Simulation summary

| Compound | Symmetry | Functional | Electron work function [eV] |
|---|---|---|---|
| Ba$_2$Cu$_3$Sn$_5$ (130) surface | Ibam | r2SCAN meta-GGA | 3.38 |